Computed values

| compound | case | functional | remark | Si-H bond length (charge state 0) [Å] | harmonic Si-H stretch wavenumber (charge state 0) [cm-1] | anharmonic Si-H stretch wavenumber (charge state 0) [cm-1] | harmonic Si-D stretch wavenumber (charge state 0) [cm-1] | anharmonic Si-D stretch wavenumber (charge state 0) [cm-1] |
|---|---|---|---|---|---|---|---|---|
| V_Si(H)_4 complex in the near-interface region of HfSiO4 on Si(001) | 3.1 Å into the Si from interface 1, the upper (001) face of Si against HfSiO4 | r2SCAN meta-GGA | one site in one model; this method missed its lab check | 1.496 | 2151 | 2077 | 1548 | 1509 |